Calculated properties

Within r²SCAN, ordered RuSi0.5Ge0.5 (R-3m, no. 166) (periodic 2/2 multilayer) is found to have a cell volume per atom of 13 Å^3/atom.
Bi2K2RbCs3 (P3m1, no. 156) was studied in PET-OMAD-S (machine-learned potential), where its G_VRH equals 5.86 GPa, its Young's modulus (Voigt–Reuss–Hill average) equals 14.55 GPa, its elastic modulus C11 equals 18.91 GPa, its elastic modulus C12 equals 6.20 GPa, its elastic modulus C13 equals 4.08 GPa and its elastic modulus C33 equals 18.42 GPa.
Within PET-MAD-S 1.6 (machine-learned potential), Ag2AsPSe2 (P21/m) (1 + 1 superlattice) is found to have an incompressibility of 46 GPa.
AgHgAl2O4 (P-6m2) was studied in SevenNet-l3i5 (machine-learned potential), where its cell volume per atom equals 12 Å^3/atom.
ZnHg3SeSTe2 (P3m1, no. 156) (periodic 1/1 multilayer) was studied in r²SCAN, where its reflectivity at 589 nm equals 29.20 %, its real refractive index (589 nm) equals 3.224, its extinction coefficient at 589 nm equals 0.611, its real refractive index (193 nm) equals 1.811 and its extinction coefficient at 193 nm equals 2.021.
MoCoTa (Imma, no. 74) (periodic 1/1 multilayer) was studied in r²SCAN, where its v_t (polycrystal) equals 2.690 km/s and its Debye temperature from elastic constants equals 367.6 K.
Co2TeSeS2 (Pm, no. 6) (periodic 1/1 multilayer) was studied in r²SCAN (remark: doubtful: the cells may be in different spin or electronic states, so their differences needn't come from the stated change), where its D_calc equals 6.446 g/cm³, its mean NN distance equals 2.318 Å, its unit cell dimension a equals 4.896 Å, its unit-cell edge length b equals 3.566 Å, its c equals 5.746 Å and its mean Se–neighbor distance (4 nearest neighbors) equals 2.486 Å.
LaAgPb (P63mc) was studied in PBEsol, where its density of states N(E) averaged over approximately E_F ± 0.4 eV equals 0.266 states/eV per atom.
Within r²SCAN, CaSrNa2Sb2 (P-4m2, no. 115) (periodic 1/1 multilayer) is found to have a ΔH_f of -1.0 eV atom⁻¹.
Within HSE06+D3(BJ), HfZrTi2Te8 (P2/m) (1 + 1 superlattice) is found to have a density of states N(E) averaged over approximately E_F ± 0.4 eV of 0.240 states/eV per atom.
Within PBEsol+SOC, Ni2Co2Ir (P4/m, no. 83) (periodic 1/1 multilayer) is found to have a density of states N(E) averaged over approximately E_F ± 0.4 eV of 1.431 states/eV per atom, a maximum spin magnetic moment on a single atom of 1.498 μB and a largest magnitude of the atomic orbital moment μ_L of 0.109 μB.
3R-NbSe2 was studied in LDA, where its density of states N(E) averaged over approximately E_F ± 0.4 eV equals 0.742 states/eV per atom.
Within LDA, Bi2Ag2Sr2Se3S3 (P-1, no. 2) (periodic 2/2 multilayer) (remark: doubtful) is found to have a hole effective mass (harmonic mean over directions) of 1.215 m_0.
U2SOTe2 (P21/m) (2 + 2 superlattice) was studied in r²SCAN (remark: doubtful: the cell isn't fully relaxed), where its net magnetic moment μ equals 0.7 μB per atom.
rutile NbO2 was studied in sX-LDA, where its calculated energy band gap equals 0.0 eV. As measured, NbO2 (I41/a) has a band gap of 0.88 eV.
BaSrCa4SeTe5 (C2/m) (2 + 2 superlattice) was studied in r²SCAN, where its cell volume per atom equals 34 Å^3/atom.
Ru2Al2Cu (P2/c, no. 13) (periodic 2/2 multilayer) was studied in PET-OMAD-S (machine-learned potential), where its G_VRH equals 60.71 GPa, its Young's modulus (Voigt–Reuss–Hill average) equals 163.7 GPa, its ν (Hill average) equals 0.348, its v_L (polycrystal) equals 5.710 km/s, its v_t (polycrystal) equals 2.755 km/s and its Debye temperature from elastic constants equals 389.4 K.
GaCo3Sc2Zr2 (P4mm, no. 99) (periodic 2/2 multilayer) was studied in r²SCAN, where its density of states N(E) averaged over approximately E_F ± 0.4 eV equals 0.398 states/eV per atom, its degree of spin polarisation around E_F equals 47.41 % and its maximum spin magnetic moment on a single atom equals 1.403 μB.
FeAlCu2S4 (I-4, no. 82) was studied in r²SCAN, where its net magnetic moment μ equals 0.6 μB per atom.
ordered PbSe0.5S0.5 (P4/mmm, no. 123) (periodic 1/1 multilayer) was studied in r²SCAN, where its cell volume per atom equals 28 Å^3/atom.
Within rMS-RPBEl, GaInZrTa (P4mm, no. 99) is found to have a density of states N(E) averaged over approximately E_F ± 0.4 eV of 0.477 states/eV per atom.
Au2Cr3V3 (R32, no. 155) (periodic 1/1 multilayer) was studied in WC (remark: doubtful: it includes the strain energy of another functional's geometry), where its ΔH_f equals 0.1 eV atom⁻¹.
Within PBEsol, IrFe3Hf4 (P4/mmm, no. 123) is found to have a net magnetic moment μ of 0.1 μB per atom.
Pt4IrCoMn2 (P4/mmm, no. 123) (periodic 2/2 multilayer) was studied in HSE06 (remark: not the ground state), where its calculated energy band gap equals 0.0 eV.